Calculated properties

FeSi15C8N32 (P1) was studied in r²SCAN0 (remark: the magnetic order is undecided), where its magnetic moment equals 0.07 μB/atom. Within DFT-r2SCAN, Ti10O13 (C2/m) is found to have a magnetic moment of 0.00 μB/atom. ReLi2Br6 (R-3) was studied in r²SCAN+rVV10, where its magnetic moment equals 0.00 μB/atom. Within DFT-PBEsol, V4GaC3 (P63/mmc) is found to have a magnetic moment of 0.00 μB/atom. Y3Si6N11 (P4bm) was studied in DFT-r2SCAN, where its magnetic moment equals 0.00 μB/atom. Zr4SiC3 (P6_3/mmc) was studied in DFT (LDA), where its magnetic moment equals 0.00 μB/atom. Ba7HoCu16O16 (I-42m) was studied in r²SCANh (remark: 4f moments left out), where its magnetic moment equals 0.00 μB/atom. Within DFT-r2SCAN, CuMg2Sc2 (I4/mmm) is found to have a magnetic moment of 0.00 μB/atom. Within r²SCANh, VIn3O6 (R-3) (remark: the magnetic order is undecided) is found to have a magnetic moment of 0.00 μB/atom. Within DFT-r2SCAN, MoK2S4 (Pnma) is found to have a magnetic moment of 0.00 μB/atom. Ta2TiSe4 (C2/m) was studied in DFT-PBEsol (remark: the magnetic order is undecided), where its magnetic moment equals 0.00 μB/atom. Sr2Pb (Pnma) was studied in r²SCAN+rVV10, where its magnetic moment equals 0.00 μB/atom. Within r²SCAN+rVV10, CoY2C (Immm) is found to have a magnetic moment of 0.00 μB/atom. Within DFT-r2SCAN, Sn3CuSr2 (Cm) is found to have a magnetic moment of 0.00 μB/atom. Within r²SCAN+rVV10, Zn3Ba (Pmmn) is found to have a magnetic moment of 0.00 μB/atom. Zn3TeS2 (Cmc2_1) was studied in r²SCAN+rVV10, where its magnetic moment equals 0.00 μB/atom. LaSr2N2 (R-3m) was studied in rev-vdW-DF2, where its magnetic moment equals 0.00 μB/atom. MnCuCsF6 (C2/c) was studied in DFT-r2SCAN, where its magnetic moment equals 0.00 μB/atom. Within r²SCAN+rVV10, La5Te7 (C2/m) is found to have a magnetic moment of 0.00 μB/atom. Ga16PdPb7Te16Se16 (P1) was studied in HSEsol, where its magnetic moment equals 0.00 μB/atom. Within DFT-r2SCAN, Li4GeO4 (Cmcm) is found to have a magnetic moment of 0.00 μB/atom. Within r²SCAN+U+rVV10, V2CrLi3O6 (C2/m) is found to have a magnetic moment of 0.00 μB/atom. ZnNi7Ca2P3 (I-4m2) was studied in DFT-r2SCAN (remark: the magnetic order is undecided), where its magnetic moment equals 0.00 μB/atom. CoFe3B4 (Pm) was studied in DFT-r2SCAN, where its magnetic moment equals 0.00 μB/atom. InCdCu (Fmmm) was studied in DFT-r2SCAN, where its magnetic moment equals 0.00 μB/atom. Within DFT-r2SCAN, CuRh2Np (P4/mmm) is found to have a magnetic moment of 0.00 μB/atom. Within r²SCAN+rVV10, CdIn2S4 (Fd-3m) is found to have a magnetic moment of 0.00 μB/atom. Sn5Te7 (C2/m) was studied in r²SCAN+rVV10, where its magnetic moment equals 0.00 μB/atom. Zn2ZrGe2 (Cmcm) was studied in DFT-r2SCAN, where its magnetic moment equals 0.00 μB/atom. Within r²SCAN+rVV10, Au2BaAs4 (Fddd) is found to have a magnetic moment of 0.00 μB/atom. V7PdCu16Cs8Se32 (P1) was studied in r²SCAN+rVV10 (remark: the magnetic order is undecided), where its magnetic moment equals 0.02 μB/atom. Within r²SCAN+U+rVV10, Magnéli phase V5O9 is found to have a magnetic moment of 0.50 μB/atom.